Computed values

According to DFT (PBEsol), hexagonal TiSiC₂ [P6₃mc] has a calculated bandgap of 1.12 eV.
According to HISS, MgCd3ZnS3Se2 [Cm] (Cm order with 42% unlike pairs) has a calculated bandgap of 2.58 eV.
At the hybrid DFT (HSE06) level, monoclinic Hg₃AsCl₂Br [Pm] shows a calculated bandgap of 1.09 eV.
According to DFT (r2SCAN), CrVO4-type AlPO₄ has a calculated bandgap of 6.17 eV. Measurements on AlPO4 (phase not stated) find an optical gap of 8.1 eV.
At the WC level, orthorhombic SrHfO₃ [Cmcm] (uniaxial strain ε = -2% along [100]) shows a calculated bandgap of 3.65 eV. When unstrained SrHfO3 (cubic perovskite, Pm-3m) is measured, the band gap is 6.1 eV.
At the HSE03 level, cubic Nb₆AlGa [Pm3̄] (using the Nb₆AlSn cell parameters) shows a calculated bandgap of 0.00 eV.
According to M06, ScIn3S6 [R-3] (+1% biaxial strain in the (10-10) plane) has a calculated bandgap of 2.44 eV.
According to hybrid DFT (HSE06), orthorhombic Al₄Se₄TeS [Pmm2] ((100) plane strained biaxially by -3%) has a calculated bandgap of 3.16 eV.
At the r2SCAN+D3(BJ) level, trigonal NbW₃S₅Te₃ [P3m1] ((0001) plane strained biaxially by -1.5%) shows a calculated bandgap of 0.00 eV.
At the r2SCAN+D3(BJ) level, trigonal TaSn₂S₃Se₃ [P3m1] (using the TaPt₂S₃Se₃ cell parameters) shows a calculated bandgap of 0.00 eV.
At the hybrid DFT (HSE06) level, hexagonal Hf₃Pd₂Al₃ [P6̄2m] (-3% strain along [11̄00], no Poisson relaxation) shows a calculated bandgap of 0.00 eV.
At the DFT (PBEsol) level, 4H hexagonal Ag (uniaxial strain ε = +1% along [112̄0]) shows a calculated bandgap of 0.00 eV. Experimentally, unstrained Ag (phase not stated) has a band gap of 0 eV (a metal, no gap).